Task: estimate the GGA-PBEsol result for cubic CoSi [F-43m, no. 216].
Answer: formation energy 0.38 eV per atom
In the lab, CoSi (FeSi type, P213) shows a formation enthalpy of -24 kcal/mol.

Task: estimate the PW91 result for orthorhombic Pb5S2Se2Te [Amm2, no. 38] (remark: doubtful: it includes the strain energy of another functional's geometry).
Answer: formation energy -0.49 eV per atom